{"formula": "Ge3O8Sn5", "sg": "Cm", "xc": "DFT-r2SCAN", "remark": "doubtful: it includes the strain energy of another functional's geometry", "formation energy [eV/atom]": -1.23}